First-principles data

formula, case, theory, remark, result
"substrate-free ZrO2 film 8 cation layers thick, cut parallel to the (101) plane of the non-polar Pbcn crystal", "indexed on a 5.0 × 5.6 × 5.2 Å cell, bare", PBEsol on r2SCAN+rVV10 geometries, "not checked against measurements; the Pbcn crystal isn't quite a minimum; the film left that phase as it relaxed, and what it became depends on the search", slab energy in excess of the bulk crystal divided by the total area of both surfaces 0.948 J/m2; energy above the bulk monoclinic (P21/c) polymorph 459.4 meV per cation; magnitude of the vacuum-level step across the film 0.01 eV
"t-HfO2 (100) slab in vacuum (P42/nmc, 8 cation layers)", "indexed on a 3.6 × 3.6 × 5.2 Å cell, at -3% biaxial strain, bare", one-shot HSE06 on r2SCAN+rVV10 orbitals and geometries, "not checked against measurements; the film left that phase as it relaxed, and what it became depends on the search", "(E_slab − N·E_bulk)/(2A), with E_bulk at the same strain as the slab 0.994 J/m2; energy above the unstrained bulk P21/c phase 495.1 meV per cation"
"slab model of the orthorhombic Pca21 Hf0.5Zr0.5O2 (011) surface (free-standing, 8 cation layers)", "polar axis c, Hf and Zr in alternate planes, with 1 × (O replaced by NH) on each face per 37 Å² cell, faces named by its polarization as cut", r2SCAN on r2SCAN+rVV10 geometries, "not checked against measurements; the film left that phase as it relaxed, and what it became depends on the search", "excess energy normalised to surface area, averaged over both sides, taking the crystal and free NH3 and H2O at 0 K as zero 1.926 J/m2; E_rel w.r.t. bulk monoclinic P21/c, NH3(g) and H2O(g) at 0 K 618.0 meV per cation"